Calculated properties

Formula, Method, Remark, Migration barrier of the interstitial H [eV]
bulk diffusion of hydrogen in bcc molybdenum, DFT (PBEsol), the same calculation in r2SCAN missed its lab check, 0.16